According to HSE06, chalcopyrite magnesium silicon diphosphide(110) [I4̄2d, No. 122] (outermost layer P, subsurface MgSi, from the bulk band edges) has an electron affinity of 3.90 eV.
According to r²SCAN, a neutral Sc vacancy in AlMnSc [Imma, No. 74] (Sc-rich) has a formation energy of 3.07 eV.
According to r²SCAN, a pair made of a N vacancy and C on the N site in aluminium nitride has a transition level above valence band (+3/+2) of -0.33 eV, a transition level above valence band (+2/+1) of 0.77 eV, a transition level above valence band (+1/0) of 1.00 eV, a transition level above valence band (0/-1) of 4.06 eV and a transition level above valence band (-1/-2) of 4.70 eV.
At the r²SCAN level, Co₇Ge₄(101̄1) [P6̄m2, No. 187] (outermost layer half a plane of Ge, subsurface Co, Ge and 2 Co) shows a work function of 4.71 eV.
At the r2SCAN with HSE06 band edges level, Na on Ca's site in Na2Ca3Si6O16 [P-1] (site 2i at 0.47 0.62 0.62) (remark: further charges may be stable) shows a zero phonon line (electron capture at charge 0) of 4.28 eV, a relaxation energy (electron capture at charge 0) of 1.47 eV, a mean phonon energy (electron capture at charge 0) of 72 meV, a lower bound on the Huang Rhys factor (electron capture at charge 0) of 20.5, a classical barrier to nonradiative capture (electron capture at charge 0) of 1.33 eV and an emission peak if radiative (electron capture at charge 0) of 2.80 eV.
At the HSE06 level, a native Ba interstitial in rhombohedral barium titanium oxide [R3m, No. 160] shows an emission width at 300 K (hole capture at charge +1) of 0.67 eV.
At the r2SCAN with HSE06 band edges level, Li on Mg's site in Mg2CdZnS4 [I-42m] (in the growth that favours it most) shows a formation energy with Fermi level in mid gap of 0.26 eV.
According to r2SCAN+rVV10 with HSE06 band edges, O on the As site in Al₄SbAs₃ [P4̄3m, No. 215] (growth conditions giving the lowest defect formation energy) has a formation energy with Fermi level at valence band top (charge +1) of 1.99 eV, a formation energy with Fermi level at valence band top (charge 0) of 2.88 eV and a formation energy with Fermi level at valence band top (charge -1) of 3.44 eV.
According to r2SCAN+rVV10 with HSE06 band edges, Co on the Sn site in Sn₂CdMgAs₄ [I4̄, No. 82] (2d position, fractional coordinates 0, 0.5, 0.75, optimal growth conditions for forming this defect) has a formation energy with Fermi level at valence band top (charge +1) of 2.21 eV, a formation energy with Fermi level at valence band top (charge 0) of 2.32 eV, a formation energy with Fermi level at valence band top (charge -1) of 2.73 eV and a formation energy with Fermi level at valence band top (charge -2) of 3.50 eV.
According to r²SCAN, the (001) facet of Hg1212 (Hg1212) (outermost layer O, subsurface Ba) has a work function of 3.01 eV.
At the HSE06 level, interstitial Zr diffusion in tetragonal stannous oxide (q = +2) (remark: In r2SCAN a form with the displaced host atom further from the guest, or the host further rearranged, lies up to 0.6 eV below the lowest compact form; The lowest form's or the saddle's largest moves, in the smaller cell and then in HSE06, add up to over 0.8 Å, so HSE06's value is less sure) shows a migration barrier (within the (0 0 1) plane) of 1.92 eV.
At the r²SCAN level, Sc₂ZnSe₄(100) [Fd3̄m, No. 227] (outermost layer half a plane of Zn, subsurface Sc₂Se₄) shows a mean surface energy of 0.53 J/m², a filled surface states above valence top of 0.21 eV and a mean tensile surface stress averaged over directions of 0.1 N/m.
According to HSE06, BeMgSi₂P₄(101) [I4̄, No. 82] (outermost layer half a plane of Mg, subsurface P and Si, from the bulk band edges) has an electron affinity of 3.82 eV.
At the r²SCAN level, a randomly substituted solid solution of Sr₁.₅Ba₀.₅ZnWO₆ [Fm3̄m, No. 225] (remark: The cell didn't keep the structure that is given, since the atoms of one kind of site moved 0.25 Å together, so its values are those of a distorted form) shows a formation energy of -2.70 eV per atom.
According to r2SCAN with HSE06 band edges, a H interstitial in chalcopyrite-type zinc silicon diphosphide (growth conditions giving the lowest defect formation energy) has a formation energy with Fermi level at valence band top (charge +1) of 0.75 eV and a formation energy with Fermi level at valence band top (charge -1) of 3.40 eV.
According to r2SCAN+rVV10 with HSE06 band edges, F on the Te site in PdBaTe [I4₁md, No. 109] (growth conditions giving the lowest defect formation energy) has a formation energy with Fermi level in mid gap of 2.73 eV.